DFT results

[HSE06 on r2SCAN geometries] amorphous InGaZnO4 (cooled at 270 K/ps), Zn atom (bonded to 4 O; 2.03 Å from the defect) at an O vacancy (charge +2; the missing O was bonded to 1 In, 1 Ga and 1 Zn; nearest metals Zn at 2.0 Å, In at 2.3 Å, Ga at 2.5 Å, Zn at 3.1 Å and In at 3.3 Å) (remark: such values missed their lab check; a learned potential made the glass): ⁶⁷Zn C_Q = 46.7 MHz